Calculated properties

DFT-r2SCAN run on Nb2RuAl3 (P63/mmc), (10-10) surface, 8.9 Å film finished: work function = 4.04 eV